compound, space group, system, method, result
Sc2SeTe2, -, freestanding sheet, WC, conduction band minimum below the vacuum level 4.94 eV
Ta3TiC4, Pm-3m, -, DFT-PBEsol, density of states within about 0.4 eV of the Fermi energy 0.301 states/eV per atom